compound & system & theory & remark & binding energy (positive if bound) relative to interstitial F 7.0 Å into the amorphous InGaZnO4 (Fermi level at mid-gap of amorphous InGaZnO4) [eV] & binding energy (positive if bound) relative to interstitial F 7.0 Å into the amorphous InGaZnO4 (Fermi level at the CBM of amorphous InGaZnO4) [eV] \\
\hline
N in place of O with additional F near the interface of amorphous SiO$_2$ atop amorphous InGaZnO$_4$ in model 2 & 6.4 Å from interface 1 on the amorphous InGaZnO$_4$ side & r2SCAN & one site in one model; its depth differs with its charge; not checked against measurements & 0.51 & 0.51 \\